Calculations on tolovkite (IrSbS) (space group P213) with HSE06 hybrid DFT yield a theoretical min. direct gap of 2.321 eV.
Calculations on SrCaS₂ (space group R3̄m) (under biaxial strain of +1% in the (101̄0) plane) with DFT (PBEsol) yield a theoretical min. direct gap of 2.864 eV.
With r2SCAN meta-GGA, we obtain for In₂TiO₅ (space group Cmcm) a theoretical min. direct gap of 3.454 eV.
Calculations on Be₂CdZn₂S₅ (space group R3m) with DFT-LDA yield a theoretical min. direct gap of 1.942 eV.